DFT results

Boltzmann equation in r2SCAN+U predicts that CmVO4 in I41/amd (remark: without scattering by spins) has a lattice thermal conductivity anisotropy κ_max/κ_min at 600 K (r2SCAN+U, BTE) of 1.20, a smallest principal value of the lattice thermal conductivity tensor at 600 K from the Boltzmann transport equation with r²SCAN+U of 3.53 W/mK and an isotropically averaged lattice contribution to the thermal conductivity at 600 K (DFT+U, r2SCAN functional) of 3.77 W/mK.